{"compound": "Ca2InSbAs", "space_group": "P2_1/m, monoclinic", "method": "r2SCAN+rVV10", "ρλ figure of merit along the worst transport axis [×10⁻¹⁶ Ω m²]": 866}